- monoclinic In3Al3P4As2 (Cm): GGA-PBE V/N 25 Å³ per atom